Calculated properties

compound  functional  remark  relative energy of substitutional Mo, referenced to the most stable Mo state there [eV]  energy of the Mo–vacancy complex on Rh sites above the most stable Mo configuration there [eV]  interstitial or interstitialcy Mo defect energy, with the most stable Mo state there as zero [eV]
Mo diffusion along the Σ5 (210)[001] symmetric tilt grain boundary in fcc Rh  RPBE  the same calculation in r2SCAN missed its lab check  0.00  0.97  1.05